DFT results

Formula & Space group & measured & Functional & Calculated E_gap [eV] \\
\hline
hexagonal BN & - & band gap 6.4 eV (hexagonal, approximate) & HSE06@PBE & 4.79 \\
PbSi2N4 & Cc & - & HSE06@PBE & 1.92 \\